amorphous-phase SiO2, one HF molecule, diffusion bottleneck of a single cell, in an Si10O10 ring, centered 2.52 Å from the closest atom of the guest-free glass, closest contact d(H–O) = 2.42 Å by transition-state theory on r2SCAN+rVV10 (remark: not checked against measurements; a learned potential made the glass; a lower path may be missing; uncertain by an order of magnitude or more; a real film may be far more permeable) => cell-specific log10 permeability (mol/(m s Pa), dilute gas, T = 200 °C) -11.0, cell-specific log10 permeability (mol/(m s Pa), dilute gas, T = 400 °C) -11.6, cell-specific log10 permeability (mol/(m s Pa), dilute gas, T = 900 °C) -12.0
porous OSG (SiCOH) with CH3/Si = 2/3 (Si27C18O45H54 cell), one H2O molecule, bottleneck of one cell, d(center–nearest atom) = 2.4 Å in the unperturbed host, guest–host d_min = 2.32 Å for H···H by transition-state theory on r2SCAN+rVV10 (remark: this method missed its lab check on average over such films; the glass is a bond-switching model; one of the path's saddles is unconfirmed, so the barrier may be too low; a lower path may be missing; uncertain by an order of magnitude or more; a real film may be far more permeable) => cell-specific log10 permeability (mol/(m s Pa), dilute gas, T = 200 °C) -11.8, cell-specific log10 permeability (mol/(m s Pa), dilute gas, T = 400 °C) -12.1
borophosphosilicate glass with three B and two P to 14 Si (modelled as Si28B6P4O75), one CH4 molecule, at one cell's bottleneck, in a ring of 5 Si, 2 B and 7 O atoms, centred 1.98 Å from the nearest atom of the undisturbed glass, closest contact H to O 2.03 Å by transition-state theory on r2SCAN+rVV10 (remark: not checked against measurements; the glass is a bond-switching model; bonds of the glass change; counted from a lower form of the glass; uncertain by an order of magnitude or more; a real film may be far more permeable) => cell-specific log10 permeability (mol/(m s Pa), dilute gas, T = 25 °C) -51.1, cell-specific log10 permeability (mol/(m s Pa), dilute gas, T = 200 °C) -37.8, cell-specific log10 permeability (mol/(m s Pa), dilute gas, T = 400 °C) -31.0, cell-specific log10 permeability (mol/(m s Pa), dilute gas, T = 900 °C) -24.0
phosphorus-doped oxide (PSG) with 1 P per 8 Si (Si32P4O74 cell), one CO molecule by transition-state theory on r2SCAN+rVV10 (remark: not checked against measurements; the glass is a bond-switching model; uncertain by an order of magnitude or more; a real film may be far more permeable; in some cells what the saddle joins is unconfirmed, or the top is approximate, as no saddle converged) => log10 permeability in mol/(m s Pa) at 25 °C (dilute-gas limit, median of 5 cells) -28.6, log10 permeability in mol/(m s Pa) at 200 °C (dilute-gas limit, median of 5 cells) -23.8, log10 permeability in mol/(m s Pa) at 400 °C (dilute-gas limit, median of 5 cells) -21.3, log10 permeability in mol/(m s Pa) at 900 °C (dilute-gas limit, median of 5 cells) -18.7
hydrogenated amorphous carbon (a-C:H) with 36% H (modelled as C96H54), one triplet O2 molecule, at one cell's bottleneck, in a ring of 21 C atoms, centred 1.44 Å from the nearest atom of the undisturbed glass, closest contact O to H 1.94 Å by transition-state theory on r2SCAN+rVV10 (remark: not checked against measurements; the glass is a bond-switching model; the search can miss sites where the gas takes an electron or reacts; uncertain by an order of magnitude or more; a real film may be far more permeable) => cell-specific log10 permeability (mol/(m s Pa), dilute gas, T = 200 °C) -25.7, cell-specific log10 permeability (mol/(m s Pa), dilute gas, T = 400 °C) -22.4
hydrogenated amorphous silicon carbon nitride (SiCN:H) with 21 at.% H (model composition Si46N32C26H28), one triplet O2 molecule, at the diffusion bottleneck of one supercell, ring containing 9 Si, 4 C and 5 N, centred 1.37 Å from the nearest atom of the undistorted network, closest approach O···H 1.74 Å by transition-state theory on r2SCAN+rVV10 (remark: not checked against measurements; the glass is a bond-switching model; the search can miss sites where the gas takes an electron or reacts; for the intact gas, which may also react with the glass; another electronic state may be lower; uncertain by an order of magnitude or more; a real film may be far more permeable) => cell-specific log10 permeability (mol/(m s Pa), dilute gas, T = 25 °C) -47.0, cell-specific log10 permeability (mol/(m s Pa), dilute gas, T = 200 °C) -35.4, cell-specific log10 permeability (mol/(m s Pa), dilute gas, T = 400 °C) -29.5
Si₂N₂O glass, one He atom, at one cell's bottleneck, in a ring of 5 Si, 4 N and 1 O atoms, centred 2.1 Å from the nearest atom of the undisturbed glass, closest contact He to N 2.23 Å by transition-state theory on r2SCAN+rVV10 (remark: not checked against measurements; a learned potential made the glass; uncertain by an order of magnitude or more; a real film may be far more permeable) => cell-specific log10 permeability (mol/(m s Pa), dilute gas, T = 25 °C) -29.2, cell-specific log10 permeability (mol/(m s Pa), dilute gas, T = 200 °C) -23.4, cell-specific log10 permeability (mol/(m s Pa), dilute gas, T = 400 °C) -20.4, cell-specific log10 permeability (mol/(m s Pa), dilute gas, T = 900 °C) -17.4
organosilicate glass (SiCOH) with CH3/Si = 1/3 (Si30C10O55H30 model), one Ne atom, bottleneck geometry for a single cell: centre to nearest atom of the empty glass 2.1 Å, shortest guest–glass separation Ne···H 2.25 Å by transition-state theory on r2SCAN+rVV10 (remark: not checked against measurements; the glass is a bond-switching model; uncertain by an order of magnitude or more; a real film may be far more permeable) => cell-specific log10 permeability (mol/(m s Pa), dilute gas, T = 25 °C) -15.2, cell-specific log10 permeability (mol/(m s Pa), dilute gas, T = 200 °C) -14.5, cell-specific log10 permeability (mol/(m s Pa), dilute gas, T = 400 °C) -14.1
amorphous SiBCN network in which 8% of the atoms are hydrogen (simulation cell Si28B24N54C8H10), one CO molecule by transition-state theory on r2SCAN on r2SCAN+rVV10 geometries (remark: not checked against measurements; the glass is a bond-switching model; may hold only below about 10^4 Pa; for the intact gas, which may also react with the glass; may be too low, as a cell with no path isn't counted; uncertain by an order of magnitude or more; a real film may be far more permeable) => log10 permeability in mol/(m s Pa) at 25 °C (dilute-gas limit, median of 4 cells) -37.3
a-SiOC (9 at.% C, H-free, Si42C10O64 supercell), one CO molecule, diffusion bottleneck of a single cell, ring with 10 Si, 1 C and 9 O, center 2.35 Å from the nearest atom of the guest-free host, shortest contact d(C–O) = 2.55 Å by transition-state theory on r2SCAN+rVV10 (remark: not checked against measurements; the glass is a bond-switching model; for the intact gas, which may also react with the glass; uncertain by an order of magnitude or more; a real film may be far more permeable) => cell-specific log10 permeability (mol/(m s Pa), dilute gas, T = 25 °C) -24.4, cell-specific log10 permeability (mol/(m s Pa), dilute gas, T = 200 °C) -21.1, cell-specific log10 permeability (mol/(m s Pa), dilute gas, T = 400 °C) -19.3, cell-specific log10 permeability (mol/(m s Pa), dilute gas, T = 900 °C) -17.4
organosilicate glass (SiCOH) with one methyl group to each Si (modelled as Si22C22O33H66), one triplet O2 molecule, at one cell's bottleneck, centred 1.5 Å from the nearest atom of the undisturbed glass, closest contact O to H 2.47 Å by transition-state theory on r2SCAN+rVV10 (remark: not checked against measurements; the glass is a bond-switching model; the search can miss sites where the gas takes an electron or reacts; the gas only turns or shifts at the saddle; the top is approximate, as no saddle converged; uncertain by an order of magnitude or more; a real film may be far more permeable) => cell-specific log10 permeability (mol/(m s Pa), dilute gas, T = 25 °C) -16.2, cell-specific log10 permeability (mol/(m s Pa), dilute gas, T = 200 °C) -15.5, cell-specific log10 permeability (mol/(m s Pa), dilute gas, T = 400 °C) -15.1
SiO2 (amorphous, Si:OH = 6:1, model formula Si36O75H6), one H2O molecule, diffusion bottleneck of a single cell, in an Si7O7 ring, centered 2.25 Å from the closest atom of the guest-free glass, closest contact d(H–O) = 1.62 Å by transition-state theory on r2SCAN+rVV10 (remark: not checked against measurements; the glass is a bond-switching model; a lower path may be missing; uncertain by an order of magnitude or more; a real film may be far more permeable) => cell-specific log10 permeability (mol/(m s Pa), dilute gas, T = 200 °C) -20.6, cell-specific log10 permeability (mol/(m s Pa), dilute gas, T = 400 °C) -19.2
amorphous fluorinated silicon oxide (SiOF) with 7 at.% fluorine (simulation cell Si36F8O68), one Cl2 molecule, in one cell's bottleneck window, ringed by 12 silicon and 12 oxygen atoms, centered 2.47 Å from the nearest atom of the unperturbed matrix, closest approach 2.77 Å between chlorine and fluorine by transition-state theory on r2SCAN+rVV10 (remark: not checked against measurements; the glass is a bond-switching model; uncertain by an order of magnitude or more; a real film may be far more permeable) => cell-specific log10 permeability (mol/(m s Pa), dilute gas, T = 200 °C) -20.2, cell-specific log10 permeability (mol/(m s Pa), dilute gas, T = 400 °C) -18.7, cell-specific log10 permeability (mol/(m s Pa), dilute gas, T = 900 °C) -17.2
amorphous-phase Zr2Al2O7, one He atom by transition-state theory on r2SCAN+rVV10 (remark: not checked against measurements; a learned potential made the glass; uncertain by an order of magnitude or more; a real film may be far more permeable) => log10 permeability in mol/(m s Pa) at 25 °C (dilute-gas limit, median of 5 cells) -47.7, log10 permeability in mol/(m s Pa) at 200 °C (dilute-gas limit, median of 5 cells) -35.1, log10 permeability in mol/(m s Pa) at 400 °C (dilute-gas limit, median of 5 cells) -28.7
amorphous-phase Si4O5N2, one Kr atom, single-cell bottleneck in a ring containing 6 silicon, 1 nitrogen and 5 oxygen atoms, center-to-nearest-atom distance 1.96 Å in the pristine glass, closest approach 2.61 Å between Kr and O by transition-state theory on r2SCAN+rVV10 (remark: not checked against measurements; a learned potential made the glass; uncertain by an order of magnitude or more; a real film may be far more permeable) => cell-specific log10 permeability (mol/(m s Pa), dilute gas, T = 25 °C) -65.8, cell-specific log10 permeability (mol/(m s Pa), dilute gas, T = 200 °C) -46.7, cell-specific log10 permeability (mol/(m s Pa), dilute gas, T = 400 °C) -37.0, cell-specific log10 permeability (mol/(m s Pa), dilute gas, T = 900 °C) -27.2
hydrogenated amorphous SiC with 42 atomic percent hydrogen (simulated as Si40C44H60), one NO molecule, bottleneck geometry for a single cell: centre to nearest atom of the empty glass 1.61 Å, shortest guest–glass separation N···H 1.92 Å by transition-state theory on r2SCAN+rVV10 (remark: not checked against measurements; the glass is a bond-switching model; the search can miss sites where the gas takes an electron or reacts; for the intact gas, which may also react with the glass; uncertain by an order of magnitude or more; a real film may be far more permeable) => cell-specific log10 permeability (mol/(m s Pa), dilute gas, T = 25 °C) -29.0, cell-specific log10 permeability (mol/(m s Pa), dilute gas, T = 200 °C) -24.1, cell-specific log10 permeability (mol/(m s Pa), dilute gas, T = 400 °C) -21.5
amorphous-phase Si3N4, one Ne atom, diffusion bottleneck of a single cell, in an Si5N5 ring, centered 1.18 Å from the closest atom of the guest-free glass, closest contact d(Ne–N) = 2.20 Å by transition-state theory on r2SCAN+rVV10 (remark: not checked against measurements; a learned potential made the glass; bonds of the glass change; uncertain by an order of magnitude or more; a real film may be far more permeable) => cell-specific log10 permeability (mol/(m s Pa), dilute gas, T = 25 °C) -88.8, cell-specific log10 permeability (mol/(m s Pa), dilute gas, T = 200 °C) -61.2, cell-specific log10 permeability (mol/(m s Pa), dilute gas, T = 400 °C) -47.3, cell-specific log10 permeability (mol/(m s Pa), dilute gas, T = 900 °C) -33.2
amorphous HfAl2O5, one H2O molecule by transition-state theory on rev-vdW-DF2 on r2SCAN+rVV10 geometries (remark: not checked against measurements; a learned potential made the glass; for the intact gas, which may also react with the glass; may be too low, as a cell with no path isn't counted; uncertain by an order of magnitude or more; a real film may be far more permeable; in some cells the gas reacts beyond the saddle) => log10 permeability in mol/(m s Pa) at 200 °C (dilute-gas limit, median of 2 cells) -36.9, log10 permeability in mol/(m s Pa) at 400 °C (dilute-gas limit, median of 2 cells) -30.8
Si32C16O48H32 model of organosilicate glass (SiCOH) in which one bridge in four is CH2, one NH3 molecule, bottleneck of one cell, d(center–nearest atom) = 1.92 Å in the unperturbed host, guest–host d_min = 1.93 Å for H···H by transition-state theory on r2SCAN+rVV10 (remark: not checked against measurements; the glass is a bond-switching model; may hold only below about 10^4 Pa; a lower path may be missing; the top is approximate, as no saddle converged; uncertain by an order of magnitude or more; a real film may be far more permeable) => cell-specific log10 permeability (mol/(m s Pa), dilute gas, T = 25 °C) -28.5